DFT results

Q: What does r2SCAN+rVV10 give for BaS3 (Aea2)?
A: The 11 component of the elastic stiffness tensor in Voigt notation is 46.6 GPa, the 12 component of the elastic stiffness tensor in Voigt notation is 29.7 GPa, the 13 component of the elastic stiffness tensor in Voigt notation is 15.7 GPa, the 22 component of the elastic stiffness tensor in Voigt notation is 57.8 GPa, the 23 component of the elastic stiffness tensor in Voigt notation is 26.8 GPa and the 33 component of the elastic stiffness tensor in Voigt notation is 46.1 GPa.

Q: What does DFT (r2SCAN) give for scandium dioxide (C2/m, monoclinic)?
A: The 44 component of the elastic stiffness tensor in Voigt notation is 112 GPa, the 55 component of the elastic stiffness tensor in Voigt notation is 135 GPa, the 66 component of the elastic stiffness tensor in Voigt notation is 86.8 GPa, the 15 component of the elastic stiffness tensor in Voigt notation is -47.8 GPa, the 25 component of the elastic stiffness tensor in Voigt notation is 19.0 GPa and the 35 component of the elastic stiffness tensor in Voigt notation is 2.3 GPa.

Task: estimate the DFT (r2SCAN) result for MnZr2S4 (C2/m).
Answer: 11 component of the elastic stiffness tensor in Voigt notation 128 GPa, 12 component of the elastic stiffness tensor in Voigt notation 48.5 GPa, 13 component of the elastic stiffness tensor in Voigt notation 34.4 GPa, 22 component of the elastic stiffness tensor in Voigt notation 152 GPa, 23 component of the elastic stiffness tensor in Voigt notation 32.7 GPa and 33 component of the elastic stiffness tensor in Voigt notation 142 GPa

Task: estimate the DFT (r2SCAN) result for Hf1 P4 Pd4 Zr2 (Pm, monoclinic).
Answer: 46 component of the elastic stiffness tensor in Voigt notation -0.9 GPa

Q: What does DFT (r2SCAN) give for Cd1 O2 Rb2 (Pbcn, orthorhombic)?
A: The 44 component of the elastic stiffness tensor in Voigt notation is 20.6 GPa, the 55 component of the elastic stiffness tensor in Voigt notation is 7.1 GPa and the 66 component of the elastic stiffness tensor in Voigt notation is 16.3 GPa.

Q: What does DFT (r2SCAN) give for Au2 Si2 Y1 (I4/mmm, tetragonal)?
A: The 11 component of the elastic stiffness tensor in Voigt notation is 190 GPa, the 12 component of the elastic stiffness tensor in Voigt notation is 69.4 GPa, the 13 component of the elastic stiffness tensor in Voigt notation is 108 GPa, the 33 component of the elastic stiffness tensor in Voigt notation is 204 GPa, the 44 component of the elastic stiffness tensor in Voigt notation is 65.3 GPa and the 66 component of the elastic stiffness tensor in Voigt notation is 28.4 GPa.

Task: estimate the DFT (r2SCAN) result for Al3 Ca3 Ga1 (C2/m, monoclinic).
Answer: 46 component of the elastic stiffness tensor in Voigt notation 1.9 GPa

Q: What does r2SCAN+rVV10 give for Sr2GaSnN (P21/m)?
A: The 11 component of the elastic stiffness tensor in Voigt notation is 106 GPa, the 12 component of the elastic stiffness tensor in Voigt notation is 27.2 GPa, the 13 component of the elastic stiffness tensor in Voigt notation is 27.9 GPa, the 22 component of the elastic stiffness tensor in Voigt notation is 118 GPa, the 23 component of the elastic stiffness tensor in Voigt notation is 23.0 GPa and the 33 component of the elastic stiffness tensor in Voigt notation is 75.2 GPa.

Task: estimate the r2SCAN+rVV10 result for Se3 Sr1 Te1 (Pnma, orthorhombic).
Answer: 44 component of the elastic stiffness tensor in Voigt notation 27.2 GPa, 55 component of the elastic stiffness tensor in Voigt notation 29.4 GPa and 66 component of the elastic stiffness tensor in Voigt notation 37.7 GPa

Task: estimate the DFT (r2SCAN) result for europium hafnate (Fd3̄m, cubic).
Answer: 11 component of the elastic stiffness tensor in Voigt notation 301 GPa, 12 component of the elastic stiffness tensor in Voigt notation 104 GPa and 44 component of the elastic stiffness tensor in Voigt notation 95.6 GPa

Q: What does DFT (r2SCAN) give for Ba8 Ca2 Sr1 (C2/m, monoclinic)?
A: The 44 component of the elastic stiffness tensor in Voigt notation is 9.5 GPa, the 55 component of the elastic stiffness tensor in Voigt notation is 6.7 GPa, the 66 component of the elastic stiffness tensor in Voigt notation is 9.5 GPa, the 15 component of the elastic stiffness tensor in Voigt notation is 2.6 GPa, the 25 component of the elastic stiffness tensor in Voigt notation is 0.5 GPa and the 35 component of the elastic stiffness tensor in Voigt notation is -2.6 GPa.

Q: What does DFT (r2SCAN) give for TaNbNiP (P21/m)?
A: The 44 component of the elastic stiffness tensor in Voigt notation is 159 GPa, the 55 component of the elastic stiffness tensor in Voigt notation is 122 GPa, the 66 component of the elastic stiffness tensor in Voigt notation is 131 GPa, the 15 component of the elastic stiffness tensor in Voigt notation is -7.6 GPa, the 25 component of the elastic stiffness tensor in Voigt notation is -6.4 GPa and the 35 component of the elastic stiffness tensor in Voigt notation is 29.1 GPa.